First-principles data

CaLaAgFeO6 in Pc by r²SCAN+U -> hole mass (along b) 5.4 m_e, hole mass (at 19° from the normal to the ab plane) 6.2 m_e, hole mass (at 19° from a) 12 m_e
LiSrScF6 in P-31c by r²SCAN -> hole mass (in the ab plane) 23 m_e, hole mass (along c) 16 m_e
Co(N2H5)2(SO4)2 in P-1 by r²SCAN+U+rVV10 -> hole mass (at 12° from [101]) 2.6 m_e, hole mass (at 16° from the normal to the ac plane) 5.5 m_e, hole mass (at 21° from [10−1]) 34 m_e
Ag2SnF6 in P21/c by r²SCAN -> hole mass (along b) 5.0 m_e, hole mass (at 6° from the normal to the bc plane) 7.6 m_e, hole mass (at 6° from c) 40 m_e